Calculated properties

| Crystal | Symmetry | Case | Theory | Result |
|---|---|---|---|---|
| Mg8Rh2Pd(112) surface | C2/m, monoclinic | top layer Mg, then Mg6Rh2Pd | DFT (r2SCAN) | Mg surface-atom displacement along the outward normal, referenced to the slab center -0.18 Å |
| CrRh3 | Pm-3m | (110) surface, ending in half a plane of Rh over CrRh | DFT (r2SCAN) | Rh surface-atom displacement along the outward normal, referenced to the slab center -0.15 Å |
| La2RuPd3Ge4(112) surface | P-4m2, tetragonal | top layer PdGe, then La2RuPdGe2 | DFT (r2SCAN) | Pd surface-atom displacement along the outward normal, referenced to the slab center -0.25 Å; Ge surface-atom displacement along the outward normal, referenced to the slab center -0.15 Å |
| SrHfPt | P4/nmm | (103) surface, ending in Sr over Pt (out of HfPt), Hf (out of HfPt) and Sr | DFT (r2SCAN) | Sr surface-atom displacement along the outward normal, referenced to the slab center -0.01 Å |